Mg₁₄GaAl in Amm2 by DFT (r2SCAN) → resistivity times mean free path along worst axis 13.3 ×10⁻¹⁶ Ω m²
Li2AgNpCl8 in P-1 by r2SCAN+rVV10 → energy above hull 34 meV/atom, cohesive energy 3.55 eV/atom, density 3.57 g/cm³, formation energy with spin-orbit coupling -1.734 eV/atom
Sr₂CoSnO₆ in P4/mmm by r2SCAN+U → electrons per atom (filled shells, O 2p) 5.1, band centre from the Fermi level (filled shells, O 2p) -2.67 eV
Cs₂NaTlCl₄ in P2/m by r2SCAN+rVV10 → electron mass (along b) 0.57 m_e, electron mass (at 3° from the normal to the bc plane) 0.77 m_e, electron mass (at 3° from c) 0.89 m_e
C₁₆H₁₇NO₂ in P1̄ by r2SCAN+rVV10 → mean Bader basin volume (C) 9.0 Å³, mean Bader basin volume (H) 6.3 Å³, mean Bader basin volume (O) 17.8 Å³, mean Bader basin volume (N) 11.3 Å³
Tl₃Cd₂MnF₉ in P3̄m1 by r2SCAN+U → distance to the next valence band of its spin 0.09 eV
α-manganese orthosilicate by hybrid DFT (HSE06) → sizes of the largest moments within atomic spheres (Mn) 4.27 μB [measured: ordered moment = 2.56 μB (tephroite, single crystal, for Mn, 20 K, M1 site, antiferromagnetic component, in applied magnetic field, polarized neutron diffraction)]
Mg₂Pd₂Sn in P4/mbm by DFT (r2SCAN) → formation energy -0.56 eV per atom